First-principles data

LaNbO6Te(110) slab [No. 2] by r2SCAN -> surface energy 0.68 J/m2
RuLa2(0001) slab [No. 166] by r2SCAN -> work function 2.32 eV